{"formula": "Sr3Zn2Bi4", "sg": "C2/m", "xc": "r²SCAN+rVV10", "total DOS at the Fermi energy calculated with SOC [per eV per atom]": 0.15}
{"formula": "Ag-Au-Zn compound Ag2Au3Zn2", "sg": "Immm, orthorhombic", "xc": "r2SCAN", "total DOS at the Fermi energy calculated with SOC [per eV per atom]": 0.27}
{"formula": "Y3IrAg", "sg": "Fmmm", "xc": "r2SCAN", "total DOS at the Fermi energy calculated with SOC [per eV per atom]": 0.69}
{"formula": "La-Pd-Au compound La2PdAu", "sg": "P21/m, monoclinic", "xc": "r2SCAN", "total DOS at the Fermi energy calculated with SOC [per eV per atom]": 0.87}
{"formula": "Ba-Cu-Sn compound Ba6Cu2Sn7", "sg": "C2/m, monoclinic", "xc": "r2SCAN", "total DOS at the Fermi energy calculated with SOC [per eV per atom]": 0.60}
{"formula": "Sr2Ca6IrAu", "sg": "Fm-3m", "xc": "r2SCAN", "total DOS at the Fermi energy calculated with SOC [per eV per atom]": 0.65}
{"formula": "Sr-Zn-Bi compound Sr5Zn2Bi", "sg": "I4/mcm, tetragonal", "xc": "r2SCAN", "total DOS at the Fermi energy calculated with SOC [per eV per atom]": 0.70}
{"formula": "ScAuSi", "sg": "P21/m", "xc": "r2SCAN", "total DOS at the Fermi energy calculated with SOC [per eV per atom]": 0.14}
{"formula": "Rh-Cu-Au compound RhCu5Au4", "sg": "P4/mmm, tetragonal", "xc": "r2SCAN", "total DOS at the Fermi energy calculated with SOC [per eV per atom]": 0.47}
{"formula": "MgZn2-type NdRe2", "xc": "r2SCAN", "total DOS at the Fermi energy calculated with SOC [per eV per atom]": 0.82}
{"formula": "KRhNp2S4 (potassium rhodium neptunium sulfide)", "sg": "Cmcm, orthorhombic", "xc": "r2SCAN", "total DOS at the Fermi energy calculated with SOC [per eV per atom]": 0.30}
{"formula": "Cr3Si-type Ta3Pt", "xc": "r2SCAN", "total DOS at the Fermi energy calculated with SOC [per eV per atom]": 1.10, "E_coh (SOC) [eV atom⁻¹]": 7.40}
{"formula": "Y-Ir-In compound Y5Ir2In", "sg": "I4/mcm, tetragonal", "xc": "r2SCAN", "total DOS at the Fermi energy calculated with SOC [per eV per atom]": 0.85}
{"formula": "Ir-Au-Zn compound IrAu4Zn5", "sg": "P4/mmm, tetragonal", "xc": "r2SCAN", "total DOS at the Fermi energy calculated with SOC [per eV per atom]": 0.24}
{"formula": "Sc3Hf2Si4 (scandium hafnium silicide)", "sg": "P41212, tetragonal", "xc": "r2SCAN", "total DOS at the Fermi energy calculated with SOC [per eV per atom]": 0.61, "E_coh (SOC) [eV atom⁻¹]": 5.57}
{"formula": "Ba3Y2OsO9 (barium yttrium osmium oxide)", "sg": "P-3m1, trigonal", "xc": "r2SCAN", "total DOS at the Fermi energy calculated with SOC [per eV per atom]": 0.25}
{"formula": "Mg-Zr-Pt compound Mg2ZrPt5", "sg": "I4/mmm, tetragonal", "xc": "r2SCAN", "total DOS at the Fermi energy calculated with SOC [per eV per atom]": 0.35, "E_coh (SOC) [eV atom⁻¹]": 5.28}
{"formula": "Zr-Pb-Sn compound Zr5Pb3Sn", "sg": "P63/mcm, hexagonal", "xc": "r2SCAN", "total DOS at the Fermi energy calculated with SOC [per eV per atom]": 0.50}
{"formula": "K-Hg compound K3Hg11", "sg": "Immm, orthorhombic", "xc": "r2SCAN", "total DOS at the Fermi energy calculated with SOC [per eV per atom]": 0.33}
{"formula": "Hf8ON2", "sg": "C2/m, monoclinic", "xc": "r2SCAN", "total DOS at the Fermi energy calculated with SOC [per eV per atom]": 0.42, "E_coh (SOC) [eV atom⁻¹]": 6.77}
{"formula": "Hf6SnSb2 (hafnium tin antimonide)", "sg": "P-62m, hexagonal", "xc": "r2SCAN", "total DOS at the Fermi energy calculated with SOC [per eV per atom]": 0.31}
{"formula": "Cs2VI6 (cesium vanadium iodide)", "sg": "R-3m, rhombohedral", "xc": "r²SCAN+U+rVV10", "total DOS at the Fermi energy calculated with SOC [per eV per atom]": 0.87}
{"formula": "BiOTeSe2", "sg": "P4/nmm, tetragonal", "xc": "r2SCAN", "total DOS at the Fermi energy calculated with SOC [per eV per atom]": 0.16}
{"formula": "Ti-Sn compound Ti5Sn", "sg": "Cmmm, orthorhombic", "xc": "r2SCAN", "total DOS at the Fermi energy calculated with SOC [per eV per atom]": 0.60}
{"formula": "Ca-La-Au compound Ca3La2Au2", "sg": "C2/m, monoclinic", "xc": "r2SCAN", "total DOS at the Fermi energy calculated with SOC [per eV per atom]": 0.79}
{"formula": "Zr4IrC2 (zirconium iridium carbide)", "sg": "Cmcm, orthorhombic", "xc": "r2SCAN", "total DOS at the Fermi energy calculated with SOC [per eV per atom]": 0.35, "E_coh (SOC) [eV atom⁻¹]": 7.15}
{"formula": "Au-Zn-In compound Au5Zn4In", "sg": "P4/mmm, tetragonal", "xc": "r2SCAN", "total DOS at the Fermi energy calculated with SOC [per eV per atom]": 0.24}
{"formula": "Ca11MgSb9", "sg": "Iba2", "xc": "r²SCAN+rVV10", "total DOS at the Fermi energy calculated with SOC [per eV per atom]": 0.21}
{"formula": "Ni-Rh-Sn compound NiRh2Sn4", "sg": "C2/m, monoclinic", "xc": "r2SCAN", "total DOS at the Fermi energy calculated with SOC [per eV per atom]": 0.38}
{"formula": "V-Ni-Pt compound VNi4Pt3", "sg": "I4/mmm, tetragonal", "xc": "r2SCAN", "total DOS at the Fermi energy calculated with SOC [per eV per atom]": 0.80, "E_coh (SOC) [eV atom⁻¹]": 5.01}
{"formula": "Ti8Mo2Ir", "sg": "C2/m", "xc": "r2SCAN", "total DOS at the Fermi energy calculated with SOC [per eV per atom]": 0.99}
{"formula": "Zr2Pd5Pt5", "sg": "C2/m", "xc": "r2SCAN", "total DOS at the Fermi energy calculated with SOC [per eV per atom]": 0.61}